crystal; symmetry; method; remark; result
C18H10Cl2O2S2; P-1; r2SCAN+D4; doubtful; electron effective mass 5.63 electron masses
CrFe3; P4/mmm; PET-OMat-S (machine-learned potential); -; volume 11 Å³ per atom